Calculated properties

Q: What does harmonic transition-state theory on rev-vdW-DF2 give for the reaction Mo((CH3)3CN)2(N(CH3)2)2* → Mo((CH3)3CN)2(N(CH3)2)* + N(CH3)2* on Si-terminated tetragonal MoSi2(112) precovered with 3.6 I per nm² (1.65 nm² cell) (remark: this method missed its lab check on clean surfaces' barriers; any barrier to entering the layer is left out; no saddle was found on the path; may be too fast, as any rise to the separated fragments isn't counted)?
A: The log10 of the reactive sticking probability at 300 °C, assuming no blocking by the layer is 0.0.

Task: estimate the harmonic transition-state theory on r2SCAN+rVV10//rev-vdW-DF2 result for O$_{3}$* → O$_{2}$* + O* on Ir(111) precovered with 5.8 O/nm² (cell cross-section 1.03 nm^2) (remark: the same calculation in rev-vdW-DF2 missed its lab check on clean surfaces' barriers; any barrier to entering the layer is left out; no saddle was found on the path).
Answer: log10 of the reactive sticking probability at 300 °C, assuming no blocking by the layer 0.0

Task: estimate the harmonic transition-state theory on rev-vdW-DF2 result for the reaction Ru(hfac)2(CO)2* → Ru(CF3C(O)CC(CF3)O)(hfac)(CO)2* + H* on Ru(0001) precovered with 5.0 O per nm² (1.59 nm² cell, hfac: hexafluoroacetylacetonate) (remark: this method missed its lab check on clean surfaces' barriers; the barrier may be too high, as the path starts above the reactants' lowest state; any barrier to entering the layer is left out; may be too fast, as any rise to the separated fragments isn't counted).
Answer: log10 of the reactive sticking probability at 300 °C, assuming no blocking by the layer -0.1

Q: What does harmonic transition-state theory on rev-vdW-DF2 give for H elimination from adsorbed Rh(hfac)(CO)$_{2}$, Rh(hfac)(CO)$_{2}$* → Rh(CF$_{3}$C(O)CC(CF$_{3}$)O)(CO)$_{2}$* + H*, on Rh(211) at an Al precoverage of 5.6 nm⁻² (1.78 nm² cell, hfac: hexafluoroacetylacetonate) (remark: this method missed its lab check on clean surfaces' barriers; the barrier may be too low, as DFT didn't follow the whole path; may be too fast, as any rise to the separated fragments isn't counted)?
A: The log₁₀ of the surface reaction probability per collision from the gas phase at 300 °C is 0.0.

Task: estimate the harmonic transition-state theory on r2SCAN+rVV10//rev-vdW-DF2 result for the reaction Mo(C6H6)2* → Mo(cyclo[CCHCHCHCHCH])(C6H6)* + H* on Mo(321) precovered with 6.6 CO per nm² (1.67 nm² cell) (remark: the same calculation in rev-vdW-DF2 missed its lab check on clean surfaces' barriers; may be too fast, as any rise to the separated fragments isn't counted).
Answer: log10 of the reactive sticking probability at 300 °C, assuming no blocking by the layer 0.0

Q: What does harmonic transition-state theory on optB88-vdW//rev-vdW-DF2 give for the reaction CoCp2* → Co(cyclo[CCHCHCHCH])(Cp)* + H* on Co/Si-terminated CoSi(100) precovered with 3.8 I per nm² (cell cross-section 1.56 nm^2) (remark: the same calculation in rev-vdW-DF2 missed its lab check on clean surfaces' barriers; the search may have missed a lower arrangement of the layer; any barrier to entering the layer is left out; may be too fast, as any rise to the separated fragments isn't counted)?
A: The log10 of the reactive sticking probability at 300 °C, assuming no blocking by the layer is 0.0.

Q: What does harmonic transition-state theory on rev-vdW-DF2 give for the elementary step SiH$_{3}$Cl* → SiH$_{3}$* + Cl* on RuSi(110) (CsCl structure, Ru/Si termination) precovered with 13.4 O nm⁻² (cell cross-section 0.97 nm^2) (remark: this method missed its lab check on clean surfaces' barriers; the layer has a lower arrangement that the search missed; the barrier may be too high, as the path starts above the reactants' lowest state; the surface itself rearranges; counts from the reactant's rearranged layer; the top may be too high, as its layer is in a higher form than the reactant's; may include a further rebuilding of the surface)?
A: The log10 of the reactive sticking probability at 300 °C, assuming no blocking by the layer is -23.5.

Task: estimate the harmonic transition-state theory on r2SCAN+rVV10//rev-vdW-DF2 result for the reaction Si3H8* → SiH3SiHSiH3* + H* on Si-terminated MnP-type RhSi(011) (axes b < a < c) precovered with 10.1 F per nm² (1.58 nm² cell) (remark: the same calculation in rev-vdW-DF2 missed its lab check on clean surfaces' barriers; the layer has a lower arrangement that the search missed; the surface itself rearranges; counts from the reactant's rearranged layer; the top may be too high, as its layer is in a higher form than the reactant's; may include a further rebuilding of the surface; any barrier to entering the layer is left out; DFT didn't follow the whole path).
Answer: log10 of the reactive sticking probability at 300 °C, assuming no blocking by the layer 0.0

Q: What does harmonic transition-state theory on RPBE//rev-vdW-DF2 give for the reaction Ni(CH2CHCH2)(Cp)* → Ni(Cp)* + CH2CHCH2* on Al/Ni-terminated NiAl(110) precovered with 5.3 CH3 per nm² (cell cross-section 0.94 nm^2) (remark: DFT didn't follow the whole path; may be too fast, as any rise to the separated fragments isn't counted)?
A: The log10 of the reactive sticking probability at 300 °C, assuming no blocking by the layer is -22.3.

Q: What does harmonic transition-state theory on RPBE//rev-vdW-DF2 give for bond scission in SiH$_{3}$N(CH$_{3}$)$_{2}$* to give N(CH$_{3}$)$_{2}$* and SiH$_{3}$* on Si-terminated TaSi$_{2}$(10-12) with a pre-existing F adlayer of 15.7 atoms per nm² (cell cross-section 1.53 nm^2) (remark: the layer has a lower arrangement that the search missed; the barrier may be too high, as the path starts above the reactants' lowest state; the surface itself rearranges; counts from the reactant's rearranged layer; the top may be too high, as its layer is in a higher form than the reactant's; the search may have missed a lower arrangement of the layer; may include a further rebuilding of the surface; only an estimate, as no saddle converged; may be too fast, as any rise to the separated fragments isn't counted)?
A: The log10 of the reactive sticking probability at 300 °C, assuming no blocking by the layer is -30.4.

Q: What does harmonic transition-state theory on optB88-vdW//rev-vdW-DF2 give for the reaction Pt(CH3)3(Cp)* → Pt(cyclo[CCHCHCHCH])(CH3)3* + H* on Si-terminated PtSi(011) (axes b < a < c) precovered with 5.7 I per nm² (cell cross-section 1.58 nm^2) (remark: the same calculation in rev-vdW-DF2 missed its lab check on clean surfaces' barriers; the layer rearranges into a higher form than its reference, and a lower one may exist; may be too fast, as any rise to the separated fragments isn't counted)?
A: The log10 of the reactive sticking probability at 300 °C, assuming no blocking by the layer is -17.3.

Task: estimate the harmonic transition-state theory on r2SCAN+rVV10//rev-vdW-DF2 result for the reaction TiCpCl3* → TiCpCl2* + Cl* on Al-terminated γ-TiAl(110) precovered with 7.3 CH3 per nm² (cell cross-section 1.37 nm^2) (remark: the same calculation in rev-vdW-DF2 missed its lab check on clean surfaces' barriers; the surface itself rearranges; the energy of spin polarization is rev-vdW-DF2's; counts from the reactant's rearranged layer; any barrier to entering the layer is left out; the slab's lower magnetic state isn't used; may be too fast, as any rise to the separated fragments isn't counted).
Answer: log10 of the reactive sticking probability at 300 °C, assuming no blocking by the layer -8.0